{"compound": "bare (111) face of copper", "system": "reaction [C7H8N]* + HfCl4 → Cl* + [C7H8N]HfCl3 at a full inhibitor layer of p-toluidine (bound by toluidine → C7H8N* + ½ H2; 4.0 per nm²), less one molecule per cell,, 1.48 nm² cell", "method": "r2SCAN+rVV10", "remark": "not checked against measurements", "reaction energy (from the separated reactants to the separated products) [eV]": 0.27}
{"compound": "amorphous HfO2 with 6.7 OH per nm²", "system": "reaction O-H* + HfCp(OMe)3 → O-Hf(C5H5)(OMe)2* + MeOH (HfCp(OMe)3 = (cyclopentadienyl)trimethoxohafnium) at a full inhibitor layer of acetic acid (bound by AcOH + OH* → C2H3O2* + H2O; 6.7 per nm²), less one molecule per cell,, 1.19 nm² cell", "method": "ωB97M-V//r2SCAN+rVV10", "remark": "not checked against measurements; a spectator ligand has slipped on or left its metal; one patch of a glass that a learned potential made; other bonds change too", "reaction energy (from the separated reactants to the adsorbed products) [eV]": -1.02}
{"compound": "TiN(100) (clean surface)", "system": "reaction NiCp2 → C10H9Ni* + H* (by C-H scission, with the H going to the surface's N; NiCp2 = bis(cyclopentadienyl)nickel), 1.16 nm² cell", "method": "optB88-vdW//r2SCAN+rVV10", "remark": "r2SCAN+rVV10 missed its lab check on barriers; a higher saddle may lie on the way; a lower path may exist", "transition-state energy (relative to the separated reactants) [eV]": -0.56}
{"compound": "methylated amorphous SiO2 (a model of SiOCH), with 2.8 Si-CH3 and 1.4 OH per nm²", "system": "reaction C3H9Si* + HNMe2 → C5H15NSi + H* (HNMe2 = dimethylamine) at a full inhibitor layer of (dimethylamino)trimethylsilane (bound by SiMe3(NMe2) + H* → SiC3H9* + C2H7N; 0.7 per nm²), 1.45 nm² cell", "method": "r2SCAN+rVV10", "remark": "this method missed its lab check on layers' densities and losses; one patch of a glass that a learned potential made; the slab may have a lower form", "reaction energy (from the separated reactants to the adsorbed products) [eV]": 0.23, "reaction energy (from the separated reactants to the separated products) [eV]": 1.01, "desorption energy of the gaseous product [eV]": 0.77}